Computed values

Compound	Symmetry	Case	Method	Remark	Result
amorphous oxide of In and Ga in the atomic ratio 1:5	-	O atom (bonded to 3 Ga; 3.41 Å from the defect) at interstitial H (charge -1; as a hydroxyl; nearest metals Ga at 2.3 Å, Ga at 2.5 Å, Ga at 2.6 Å, Ga at 2.7 Å and Ga at 2.7 Å)	r²SCAN	not checked against measurements; a learned potential made the glass; metals trap two of the electrons, and in HSE06 such forms are almost never as stable as charge +1; includes a lasting rearrangement of the glass; without the cell's charged background, about 0.2 eV higher per unit of positive charge; with the core hole its sign may differ	initial-state ΔBE(O 1s) vs. the O mean in the defect-free film -0.35 eV; O 1s BE shift (initial state only, same atom, defective minus pristine) -0.28 eV
Zr2Si	I4/mcm	randomly placed Si atoms on Zr sites, 6.2 per 100 lattice sites, or 9% of the Zr sites, atoms at rest, averaged over directions	PBEsol + Kubo-Greenwood	-	residual resistivity ρ$_0$ 117 uOhm cm; ρ$_{res}$/c (c = defect concentration) 19 μΩ cm per % of sites
α-cristobalite SiO2(101) with 4.9 single silanols per nm²	-	band of the antisymmetric Si-C stretch of CH3 bonded to Si (mixed with the rock of CH3 bonded to Si; skeletal bend at Si bonded to two C, N and O; one mode per cell) at the reacting site after the step O-H* + SiMe3(NEt2) → O-SiMe2(NEt2)* + CH4, 1.6 nm² cell	rev-vdW-DF2	the product may have lower forms	average length of the stretching bonds 1.866 Å
aqueous conversion of [Fe(C2H3O2)(OH)(H2O)4] (octahedral, quintet, ligand bound by 1 carboxyl O) to [Fe(C2H3O2)(OH)(H2O)3] (trigonal bipyramidal, quintet, ligand bound by 1 carboxyl O)	-	balanced by liquid water; ligand, in any protonation state: acetate	r2SCAN-D4/SMD//B3LYP-D4 with no outer waters	not checked against measurements	Gibbs energy change under standard-state conditions at 25 °C -3.8 kJ/mol
cubic yttria	Ia$\bar{3}$	bismuth dopant on an yttrium site, in its lowest form at each charge	HSE06	not checked against measurements	formation energy relative to the unstrained crystal at -1.5% hydrostatic volume strain, defect charge 0 72 meV; formation energy relative to the unstrained crystal at +1.5% hydrostatic volume strain, defect charge 0 -70 meV; formation energy relative to the unstrained crystal at -2% biaxial strain in the (001) plane, most stable orientation, defect charge 0 93 meV; formation energy relative to the unstrained crystal at +2% biaxial strain in the (001) plane, most stable orientation, defect charge 0 -100 meV; change in defect formation energy at -1% strain under uniaxial stress along [110] for charge state 0, most favorable orientation 16 meV; change in defect formation energy at +1% strain under uniaxial stress along [110] for charge state 0, most favorable orientation -22 meV
Ru(chd)(CO)3 adsorbed on Al-terminated RuAl(100) precovered with 1.2 chd per nm²	-	1.61 nm² cell, chd: 1,3-cyclohexadiene	optB88-vdW//rev-vdW-DF2	the same calculation in rev-vdW-DF2 missed its lab check on clean surfaces	adsorption energy ΔE$_{ads}$ (exothermic negative) -1.62 eV; adsorption energy relative to that on the clean surface (positive = destabilized) -0.21 eV
Si2CN4	Aea2	Zr on Si's site	r2SCAN with HSE06 band edges	less sure for a partly filled d or f shell; may be too deep; the carriers may be the host's own; a charge may not be stable; the host's gap may be too narrow	trap level E$_t$ − E$_v$ (0/2−) 4.60 eV; trap depth E$_c$ − E$_t$ (0/2−) 1.17 eV
4H-SiC	P63mc	Be on Si's site next to Cl on C's site, 4H polytype, charge 0, spin 1/2, on the hexagonal site of C and the quasi-cubic site of Si, about C1 symmetry, nucleus: C with 4 Si at 1.83 to 1.90 Å, 1.83 Å from the atom with the most spin, the higher in isotropic coupling's size of 2 such	DD-PBE0 on HSE06 geometries	-	¹³C Fermi contact term a 25.4 MHz; anisotropic ¹³C HFC A$_{aniso}$ (A∥ = A$_{iso}$ + 2A_aniso) 2.05 MHz; spin density integrated over the atom's Voronoi cell 0.031 electrons
IrSi	Pnma	Ca on Ir's site, rich limits set by the pure elements or spontaneous vacancies, ignoring other compounds	r²SCAN	not checked against measurements	defect formation energy of dissolved Ca, Ir-rich chemical potentials, bulk Ca reference 1.93 eV; defect formation energy of dissolved Ca, Si-rich chemical potentials, bulk Ca reference 0.46 eV
(0001)-oriented hexagonal La$_2$O$_3$ with a hydroxylated surface carrying 10.0 OH sites per nm²	-	C atom (bonded to O and 2 C) of intact adsorbed acetylacetone (enol), coverage 0.83 per nm²	HSE06 ΔSCF on r2SCAN+rVV10 geometries	not checked against measurements; one of several forms of this termination; the surface is metastable, as it has a lower form; at best metastable, as a reacted form is lower; a bond of the surface opens; a little less sure, as it converged slowly	C 1s XPS chemical shift with respect to the C atom of gaseous acetylacetone that is bonded to O and 2 C and lies 1.31, 1.38 and 1.49 Å from its non-hydrogen neighbours -2.90 eV
AlN(000$\bar{1}$) covered with H	-	reaction CH3(g) + H* → CH4(g) (abstraction by a radical) at a surface N atom, H on three top atoms in four, 1.00 nm² cell	r2SCAN+rVV10	-	ΔZPE‡ relative to the adsorbed pre-reaction complex -0.08 eV; ZPE contribution to the barrier height measured from the separated reactants -0.04 eV; zero-point energy correction to the adsorption energy before reaction 0.04 eV; ΔZPE (separated reactants → separated products) 0.09 eV
palladium silicide	P$\bar{6}$2m	freestanding 1.25 nm thick membrane with (0001) surface orientation, made, 7 atomic layers, both faces Pd/Si-terminated and cut 1.75 Å above the next Pd/Si layer	RPBE on rescaled r2SCAN geometries	-	N(E$_F$) 0.119 states/(eV atom)
Y-doped polar orthorhombic HfO$_2$ (Pca2₁) with Y on 6.25% of cation sites and charge-compensating vacancies on 1.56% of O sites	-	clamped to the polar phase's (001) plane at 0% biaxial strain, in its own lowest orientation, one quasi-random Hf30Y2O63 cell	r2SCAN+rVV10	-	CN_eff(Y) 6.4; average first-shell bond length of Y 2.254 Å; CN_eff(Hf) 6.7; average first-shell bond length of Hf 2.129 Å; CN_eff(O) 3.4; average first-shell bond length of O 2.133 Å
bare Ta(110) surface	-	surface Ta atom (bonded to 10 Ta, and to 2 N of the adsorbate; 0.1 Å below the adsorbate-free surface's top heavy atom; one of 2 alike) beside reacted N2O (split into N2 (on Ta) and O (on Ta)), coverage 0.81 per nm²	r2SCAN ΔSCF on r2SCAN+rVV10 geometries	other products may be lower	binding energy of the Ta 4f7/2 photoemission line (zero at the Fermi level, calibrated using one measured line) 22.20 eV; ΔE$_B$(Ta 4f7/2) relative to the substrate line 0.63 eV; ΔBE_initial(Ta 4f7/2) vs. substrate peak 0.65 eV; final-state contribution to the Ta 4f7/2 core-level shift relative to the substrate peak -0.02 eV
GeH(SiH$_3$)$_2$-SiH$_3$ (SiGe cluster model), second transition state of Ge-Si bond cleavage by OH⁻ with N(CH$_3$)$_4$⁺ in aqueous solution	-	3 further explicit waters, etchant at 1 mol/L, its parts already together, direct path with no adduct; at this point: H transfer	ωB97M-V/SMD//B3LYP-D4	-	IAO charge on the central Ge atom 0.46 e; IAO charge on the leaving Si 0.03 e
reaction SiH3N(CH3)2* → N(CH3)2* + SiH3* on Si-terminated PtSi(011) (axes b < a < c) precovered with 5.1 F per nm²	-	1.58 nm² cell	harmonic transition-state theory on optB88-vdW//rev-vdW-DF2	the same calculation in rev-vdW-DF2 missed its lab check on clean surfaces' barriers; the surface itself rearranges; the layer rearranges into a higher form than its reference, and a lower one may exist; any barrier to entering the layer is left out; may be too fast, as any rise to the separated fragments isn't counted	base-10 logarithm of the reaction probability per incident gas molecule at 300 °C, if not blocked by the layer -7.1